When conduction-band electrons in double perovskite Ba$_2$ScNbO$_6$ (space group No. 225) is calculated with r²SCAN + spin-orbit coupling, the absolute Seebeck coefficient S(T = 900 K) at doping level N = 1e+18 cm⁻³ is -768 uV/K, the absolute Seebeck coefficient S(T = 900 K) at doping level N = 1e+19 cm⁻³ is -570 uV/K, the absolute Seebeck coefficient S(T = 900 K) at doping level N = 1e+20 cm⁻³ is -372 uV/K and the absolute Seebeck coefficient S(T = 900 K) at doping level N = 1e+21 cm⁻³ is -179 uV/K.

We ran HSE06 + spin-orbit coupling on electrons in Mg3ZnTe4 (space group P-43m) and found that its absolute Seebeck coefficient S(T = 900 K) at doping level N = 1e+18 cm⁻³ is -497 uV/K, its absolute Seebeck coefficient S(T = 900 K) at doping level N = 1e+19 cm⁻³ is -304 uV/K and its absolute Seebeck coefficient S(T = 900 K) at doping level N = 1e+20 cm⁻³ is -138 uV/K.

When holes in the valence band of monoclinic AgHgVO$_4$ (space group No. 5) is calculated with HSE06 + spin-orbit coupling, the absolute Seebeck coefficient S(T = 900 K) at doping level N = 1e+18 cm⁻³ is 770 uV/K, the absolute Seebeck coefficient S(T = 900 K) at doping level N = 1e+19 cm⁻³ is 572 uV/K, the absolute Seebeck coefficient S(T = 900 K) at doping level N = 1e+20 cm⁻³ is 374 uV/K and the absolute Seebeck coefficient S(T = 900 K) at doping level N = 1e+21 cm⁻³ is 178 uV/K.

We ran r²SCAN + spin-orbit coupling on holes in the valence band of monoclinic Ba$_2$Hf$_3$O$_8$ (space group No. 12) and found that its absolute Seebeck coefficient S(T = 900 K) at doping level N = 1e+18 cm⁻³ is 850 uV/K, its absolute Seebeck coefficient S(T = 900 K) at doping level N = 1e+19 cm⁻³ is 652 uV/K, its absolute Seebeck coefficient S(T = 900 K) at doping level N = 1e+20 cm⁻³ is 453 uV/K and its absolute Seebeck coefficient S(T = 900 K) at doping level N = 1e+21 cm⁻³ is 254 uV/K.

We ran HSE06 + spin-orbit coupling on conduction-band electrons in hexagonal LuGaO$_3$ (space group No. 185) and found that its absolute Seebeck coefficient S(T = 900 K) at doping level N = 1e+18 cm⁻³ is -506 uV/K, its absolute Seebeck coefficient S(T = 900 K) at doping level N = 1e+19 cm⁻³ is -311 uV/K and its absolute Seebeck coefficient S(T = 900 K) at doping level N = 1e+20 cm⁻³ is -138 uV/K.

When holes in the valence band of orthorhombic InAlS$_3$ (space group No. 36) is calculated with r²SCAN + spin-orbit coupling, the absolute Seebeck coefficient S(T = 900 K) at doping level N = 1e+18 cm⁻³ is 811 uV/K, the absolute Seebeck coefficient S(T = 900 K) at doping level N = 1e+19 cm⁻³ is 612 uV/K, the absolute Seebeck coefficient S(T = 900 K) at doping level N = 1e+20 cm⁻³ is 415 uV/K and the absolute Seebeck coefficient S(T = 900 K) at doping level N = 1e+21 cm⁻³ is 222 uV/K.

We ran HSE06 + spin-orbit coupling on holes in the valence band of tetragonal Ba$_2$Y$_2$O$_5$ (space group No. 123) and found that its absolute Seebeck coefficient S(T = 900 K) at doping level N = 1e+18 cm⁻³ is 774 uV/K, its absolute Seebeck coefficient S(T = 900 K) at doping level N = 1e+19 cm⁻³ is 576 uV/K, its absolute Seebeck coefficient S(T = 900 K) at doping level N = 1e+20 cm⁻³ is 381 uV/K and its absolute Seebeck coefficient S(T = 900 K) at doping level N = 1e+21 cm⁻³ is 207 uV/K.

When conduction-band electrons in monoclinic RbSc$_5$Te$_8$ (space group No. 12) is calculated with HSE06 + spin-orbit coupling, the absolute Seebeck coefficient S(T = 900 K) at doping level N = 1e+18 cm⁻³ is -87 uV/K, the absolute Seebeck coefficient S(T = 900 K) at doping level N = 1e+19 cm⁻³ is -453 uV/K, the absolute Seebeck coefficient S(T = 900 K) at doping level N = 1e+20 cm⁻³ is -287 uV/K and the absolute Seebeck coefficient S(T = 900 K) at doping level N = 1e+21 cm⁻³ is -106 uV/K.

When holes in Ruddlesden-Popper Ba2PbO4 (space group I4/mmm) is calculated with r²SCAN + spin-orbit coupling, the absolute Seebeck coefficient S(T = 900 K) at doping level N = 1e+18 cm⁻³ is 844 uV/K, the absolute Seebeck coefficient S(T = 900 K) at doping level N = 1e+19 cm⁻³ is 646 uV/K, the absolute Seebeck coefficient S(T = 900 K) at doping level N = 1e+20 cm⁻³ is 447 uV/K and the absolute Seebeck coefficient S(T = 900 K) at doping level N = 1e+21 cm⁻³ is 248 uV/K.

We ran HSE06 + spin-orbit coupling on conduction-band electrons in monoclinic AlTaS$_4$ (space group No. 10) and found that its absolute Seebeck coefficient S(T = 900 K) at doping level N = 1e+18 cm⁻³ is -210 uV/K, its absolute Seebeck coefficient S(T = 900 K) at doping level N = 1e+19 cm⁻³ is -359 uV/K, its absolute Seebeck coefficient S(T = 900 K) at doping level N = 1e+20 cm⁻³ is -230 uV/K and its absolute Seebeck coefficient S(T = 900 K) at doping level N = 1e+21 cm⁻³ is -73 uV/K.

When holes in the valence band of trigonal La$_3$PdGa$_5$O$_{14}$ (space group No. 150) is calculated with r²SCAN + spin-orbit coupling (remark: The holes are so heavy that they may hop rather than move in bands, which the calculation assumes), the absolute Seebeck coefficient S(T = 900 K) at doping level N = 1e+18 cm⁻³ is 834 uV/K, the absolute Seebeck coefficient S(T = 900 K) at doping level N = 1e+19 cm⁻³ is 636 uV/K, the absolute Seebeck coefficient S(T = 900 K) at doping level N = 1e+20 cm⁻³ is 437 uV/K and the absolute Seebeck coefficient S(T = 900 K) at doping level N = 1e+21 cm⁻³ is 237 uV/K.

We ran HSE06 + spin-orbit coupling on conduction-band electrons in orthorhombic NaScCl$_4$ (space group No. 60) (remark: The electrons are so heavy that they may hop rather than move in bands, which the calculation assumes) and found that its absolute Seebeck coefficient S(T = 900 K) at doping level N = 1e+18 cm⁻³ is -824 uV/K, its absolute Seebeck coefficient S(T = 900 K) at doping level N = 1e+19 cm⁻³ is -626 uV/K, its absolute Seebeck coefficient S(T = 900 K) at doping level N = 1e+20 cm⁻³ is -427 uV/K and its absolute Seebeck coefficient S(T = 900 K) at doping level N = 1e+21 cm⁻³ is -227 uV/K.

When holes in the valence band of trigonal magnesium tantalate (space group No. 150) is calculated with HSE06 + spin-orbit coupling, the absolute Seebeck coefficient S(T = 900 K) at doping level N = 1e+18 cm⁻³ is 859 uV/K, the absolute Seebeck coefficient S(T = 900 K) at doping level N = 1e+19 cm⁻³ is 661 uV/K, the absolute Seebeck coefficient S(T = 900 K) at doping level N = 1e+20 cm⁻³ is 462 uV/K and the absolute Seebeck coefficient S(T = 900 K) at doping level N = 1e+21 cm⁻³ is 263 uV/K.

We ran r²SCAN + spin-orbit coupling on holes in LiTaO2 (space group P63/mmc) and found that its absolute Seebeck coefficient S(T = 900 K) at doping level N = 1e+18 cm⁻³ is 614 uV/K, its absolute Seebeck coefficient S(T = 900 K) at doping level N = 1e+19 cm⁻³ is 417 uV/K, its absolute Seebeck coefficient S(T = 900 K) at doping level N = 1e+20 cm⁻³ is 229 uV/K and its absolute Seebeck coefficient S(T = 900 K) at doping level N = 1e+21 cm⁻³ is 109 uV/K.

We ran HSE06 + spin-orbit coupling on conduction-band electrons in orthorhombic niobium oxytrifluoride (space group No. 63) and found that its absolute Seebeck coefficient S(T = 900 K) at doping level N = 1e+18 cm⁻³ is -675 uV/K, its absolute Seebeck coefficient S(T = 900 K) at doping level N = 1e+19 cm⁻³ is -476 uV/K, its absolute Seebeck coefficient S(T = 900 K) at doping level N = 1e+20 cm⁻³ is -278 uV/K and its absolute Seebeck coefficient S(T = 900 K) at doping level N = 1e+21 cm⁻³ is -91 uV/K.

When conduction-band electrons in monoclinic lead hydroxide chloride (space group No. 12) is calculated with r²SCAN + spin-orbit coupling, the absolute Seebeck coefficient S(T = 900 K) at doping level N = 1e+18 cm⁻³ is -612 uV/K, the absolute Seebeck coefficient S(T = 900 K) at doping level N = 1e+19 cm⁻³ is -414 uV/K, the absolute Seebeck coefficient S(T = 900 K) at doping level N = 1e+20 cm⁻³ is -220 uV/K and the absolute Seebeck coefficient S(T = 900 K) at doping level N = 1e+21 cm⁻³ is -67 uV/K.

When conduction-band electrons in hexagonal SrIn$_2$P$_2$ (space group No. 194) is calculated with r²SCAN + spin-orbit coupling (remark: The undoped crystal's own electrons and holes change the coefficient by 10 μV/K or more up to 10¹⁸ per cm³ at 900 K, and the second set's often at heavier doping and lower temperature too. Those values hang on the gap, and on giving electrons and holes the same relaxation time. r2SCAN usually makes a gap too narrow. HSE06 gives these bands a gap of 1.03 eV), the absolute Seebeck coefficient S(T = 900 K) at doping level N = 1e+18 cm⁻³ is -601 uV/K, the absolute Seebeck coefficient S(T = 900 K) at doping level N = 1e+19 cm⁻³ is -454 uV/K, the absolute Seebeck coefficient S(T = 900 K) at doping level N = 1e+20 cm⁻³ is -287 uV/K and the absolute Seebeck coefficient S(T = 900 K) at doping level N = 1e+21 cm⁻³ is -133 uV/K.

When holes in Suzuki-type Li6MgBr8 (space group Fm-3m) is calculated with r²SCAN + spin-orbit coupling, the absolute Seebeck coefficient S(T = 900 K) at doping level N = 1e+18 cm⁻³ is 793 uV/K, the absolute Seebeck coefficient S(T = 900 K) at doping level N = 1e+19 cm⁻³ is 594 uV/K, the absolute Seebeck coefficient S(T = 900 K) at doping level N = 1e+20 cm⁻³ is 396 uV/K and the absolute Seebeck coefficient S(T = 900 K) at doping level N = 1e+21 cm⁻³ is 204 uV/K.

We ran r²SCAN + spin-orbit coupling on conduction-band electrons in Cs$_2$NaErF$_6$ double perovskite and found that its absolute Seebeck coefficient S(T = 900 K) at doping level N = 1e+18 cm⁻³ is -536 uV/K, its absolute Seebeck coefficient S(T = 900 K) at doping level N = 1e+19 cm⁻³ is -339 uV/K and its absolute Seebeck coefficient S(T = 900 K) at doping level N = 1e+20 cm⁻³ is -157 uV/K.

We ran r²SCAN + spin-orbit coupling on holes in DyCu4In (space group F-43m) (remark: The undoped crystal's own electrons and holes change the coefficient by 10 μV/K or more up to 10²¹ per cm³ at 300 K, up to 10²¹ at 600 K and up to 10²¹ at 900 K, and the second set's often at heavier doping and lower temperature too. Those values hang on the overlap, and on giving electrons and holes the same relaxation time. r2SCAN can close a real gap. In the DFT code and without spin-orbit coupling, HSE06 gives these bands no gap) and found that its absolute Seebeck coefficient S(T = 900 K) at doping level N = 1e+18 cm⁻³ is 10 uV/K, its absolute Seebeck coefficient S(T = 900 K) at doping level N = 1e+19 cm⁻³ is 12 uV/K, its absolute Seebeck coefficient S(T = 900 K) at doping level N = 1e+20 cm⁻³ is 34 uV/K and its absolute Seebeck coefficient S(T = 900 K) at doping level N = 1e+21 cm⁻³ is 117 uV/K.

When holes in the valence band of monoclinic erbium niobate (space group No. 15) is calculated with HSE06, the absolute Seebeck coefficient S(T = 900 K) at doping level N = 1e+18 cm⁻³ is 803 uV/K, the absolute Seebeck coefficient S(T = 900 K) at doping level N = 1e+19 cm⁻³ is 605 uV/K, the absolute Seebeck coefficient S(T = 900 K) at doping level N = 1e+20 cm⁻³ is 408 uV/K and the absolute Seebeck coefficient S(T = 900 K) at doping level N = 1e+21 cm⁻³ is 222 uV/K.

When conduction-band electrons in orthorhombic lead palladium oxide (space group No. 74) is calculated with HSE06 + spin-orbit coupling, the absolute Seebeck coefficient S(T = 900 K) at doping level N = 1e+18 cm⁻³ is -591 uV/K, the absolute Seebeck coefficient S(T = 900 K) at doping level N = 1e+19 cm⁻³ is -500 uV/K, the absolute Seebeck coefficient S(T = 900 K) at doping level N = 1e+20 cm⁻³ is -306 uV/K and the absolute Seebeck coefficient S(T = 900 K) at doping level N = 1e+21 cm⁻³ is -130 uV/K.

When holes in B20 PtAl (space group P213) is calculated with HSE06 + spin-orbit coupling, the absolute Seebeck coefficient S(T = 900 K) at doping level N = 1e+18 cm⁻³ is 38 uV/K, the absolute Seebeck coefficient S(T = 900 K) at doping level N = 1e+19 cm⁻³ is 38 uV/K, the absolute Seebeck coefficient S(T = 900 K) at doping level N = 1e+20 cm⁻³ is 40 uV/K and the absolute Seebeck coefficient S(T = 900 K) at doping level N = 1e+21 cm⁻³ is 51 uV/K.

When holes in the valence band of orthorhombic NaGe$_3$P$_3$ (space group No. 26) is calculated with r²SCAN + spin-orbit coupling, the absolute Seebeck coefficient S(T = 900 K) at doping level N = 1e+18 cm⁻³ is 706 uV/K, the absolute Seebeck coefficient S(T = 900 K) at doping level N = 1e+19 cm⁻³ is 510 uV/K, the absolute Seebeck coefficient S(T = 900 K) at doping level N = 1e+20 cm⁻³ is 312 uV/K and the absolute Seebeck coefficient S(T = 900 K) at doping level N = 1e+21 cm⁻³ is 120 uV/K.

When conduction-band electrons in monoclinic lithium ammonium monofluorophosphate (space group No. 14) is calculated with r²SCAN + spin-orbit coupling, the absolute Seebeck coefficient S(T = 900 K) at doping level N = 1e+18 cm⁻³ is -555 uV/K, the absolute Seebeck coefficient S(T = 900 K) at doping level N = 1e+19 cm⁻³ is -358 uV/K and the absolute Seebeck coefficient S(T = 900 K) at doping level N = 1e+20 cm⁻³ is -172 uV/K.

When holes in the valence band of defect zinc-blende Si$_3$P$_4$ is calculated with HSE06 + spin-orbit coupling, the absolute Seebeck coefficient S(T = 900 K) at doping level N = 1e+18 cm⁻³ is 587 uV/K, the absolute Seebeck coefficient S(T = 900 K) at doping level N = 1e+19 cm⁻³ is 578 uV/K, the absolute Seebeck coefficient S(T = 900 K) at doping level N = 1e+20 cm⁻³ is 384 uV/K and the absolute Seebeck coefficient S(T = 900 K) at doping level N = 1e+21 cm⁻³ is 195 uV/K.

We ran r²SCAN + spin-orbit coupling on electrons in NaTbS2 (space group R-3m) and found that its absolute Seebeck coefficient S(T = 900 K) at doping level N = 1e+18 cm⁻³ is -680 uV/K, its absolute Seebeck coefficient S(T = 900 K) at doping level N = 1e+19 cm⁻³ is -482 uV/K, its absolute Seebeck coefficient S(T = 900 K) at doping level N = 1e+20 cm⁻³ is -287 uV/K and its absolute Seebeck coefficient S(T = 900 K) at doping level N = 1e+21 cm⁻³ is -119 uV/K.

We ran r²SCAN + spin-orbit coupling on conduction-band electrons in tetragonal tristrontium aluminate (space group No. 139) and found that its absolute Seebeck coefficient S(T = 900 K) at doping level N = 1e+18 cm⁻³ is -659 uV/K, its absolute Seebeck coefficient S(T = 900 K) at doping level N = 1e+19 cm⁻³ is -461 uV/K, its absolute Seebeck coefficient S(T = 900 K) at doping level N = 1e+20 cm⁻³ is -271 uV/K and its absolute Seebeck coefficient S(T = 900 K) at doping level N = 1e+21 cm⁻³ is -105 uV/K.

When holes in the valence band of triclinic DyCuW$_2$O$_8$ (space group No. 2) is calculated with r²SCAN + spin-orbit coupling (remark: The undoped crystal's own electrons and holes change the coefficient by 10 μV/K or more up to 10¹⁸ per cm³ at 900 K, and the second set's often at heavier doping and lower temperature too. Those values hang on the gap, and on giving electrons and holes the same relaxation time. r2SCAN usually makes a gap too narrow. In the DFT code and without spin-orbit coupling, HSE06 gives these bands a gap of 2.37 eV), the absolute Seebeck coefficient S(T = 900 K) at doping level N = 1e+18 cm⁻³ is 483 uV/K, the absolute Seebeck coefficient S(T = 900 K) at doping level N = 1e+19 cm⁻³ is 581 uV/K, the absolute Seebeck coefficient S(T = 900 K) at doping level N = 1e+20 cm⁻³ is 386 uV/K and the absolute Seebeck coefficient S(T = 900 K) at doping level N = 1e+21 cm⁻³ is 188 uV/K.

We ran r²SCAN + spin-orbit coupling on holes in the valence band of tetragonal Ba$_3$Sc$_2$O$_5$Se (space group No. 123) and found that its absolute Seebeck coefficient S(T = 900 K) at doping level N = 1e+18 cm⁻³ is 696 uV/K, its absolute Seebeck coefficient S(T = 900 K) at doping level N = 1e+19 cm⁻³ is 498 uV/K, its absolute Seebeck coefficient S(T = 900 K) at doping level N = 1e+20 cm⁻³ is 305 uV/K and its absolute Seebeck coefficient S(T = 900 K) at doping level N = 1e+21 cm⁻³ is 145 uV/K.

We ran HSE06 + spin-orbit coupling on conduction-band electrons in hexagonal ordered Ba$_{0.5}$Sr$_{0.5}$As (space group No. 189) and found that its absolute Seebeck coefficient S(T = 900 K) at doping level N = 1e+18 cm⁻³ is -553 uV/K, its absolute Seebeck coefficient S(T = 900 K) at doping level N = 1e+19 cm⁻³ is -452 uV/K, its absolute Seebeck coefficient S(T = 900 K) at doping level N = 1e+20 cm⁻³ is -266 uV/K and its absolute Seebeck coefficient S(T = 900 K) at doping level N = 1e+21 cm⁻³ is -98 uV/K.

We ran HSE06 + spin-orbit coupling on holes in the valence band of cubic ordered Cd$_{0.875}$Zn$_{0.125}$Te (space group No. 216) and found that its absolute Seebeck coefficient S(T = 900 K) at doping level N = 1e+18 cm⁻³ is 618 uV/K, its absolute Seebeck coefficient S(T = 900 K) at doping level N = 1e+19 cm⁻³ is 420 uV/K, its absolute Seebeck coefficient S(T = 900 K) at doping level N = 1e+20 cm⁻³ is 229 uV/K and its absolute Seebeck coefficient S(T = 900 K) at doping level N = 1e+21 cm⁻³ is 80 uV/K.